First-principles data

## alpha-GaN, Mn(Ga) defect, charge +1, spin 3/2, about Cs symmetry, nucleus: Ga with 4 N at 1.93 to 2.00 Å, 3.2 Å from the atom with the most spin, mean of 2 alike
HSE06 results
remark: the isotropic part lacks core polarization
isotropic ⁶⁹Ga hyperfine coupling a: 21.9 MHz
axial ⁶⁹Ga hyperfine coupling b (A∥ = a + 2b): 1.48 MHz

## diamond(111), with one H on each top C atom, after adsorbing 18.3 O per nm², 0.88 nm² cell
r2SCAN+rVV10 results
remark: from a provisional projection
mean ICOHP of the intact back bonds to C before the modification (surface C bonded to 1 O of the added atoms): -10.78 eV
mean ICOHP of the intact back bonds to C after the modification (surface C bonded to 1 O of the added atoms): -10.66 eV

## the reaction H2* → 2 H* on Mo(110) precovered with 10.7 F per nm², 1.12 nm² cell
r2SCAN+rVV10//rev-vdW-DF2 results
remark: the same calculation in rev-vdW-DF2 missed its lab check on clean surfaces' barriers; the layer has a lower arrangement that the search missed; any barrier to entering the layer is left out
energy of the transition state relative to the gas-phase reactant: -0.17 eV

## amorphous Al2O3 bearing 7.2 OH groups per square nanometer, surface O atom (bonded to 2 Al, and to Zr of the adsorbate; 0.7 Å below the adsorbate-free surface's top heavy atom) beside reacted Zr(NMe2)4 (turned into C8H25N4Zr (with H from the slab, on O)), coverage 0.45 per nm²
r2SCAN ΔSCF on r2SCAN+rVV10 geometries results
remark: its lab check passed, but had no case like this; one small patch, and a learned potential made the glass; the surface is metastable, as it has a lower form; other products may be lower
core-level O 1s binding energy (from the vacuum level of the adsorbate-free surface, calibrated to one measured line): 535.38 eV
core-level O 1s binding-energy shift (relative to the substrate's own line): -0.66 eV
initial-state part of the O 1s shift (relative to the substrate's own line): -0.41 eV
final-state (screening) part of the O 1s shift (relative to the substrate's own line): -0.25 eV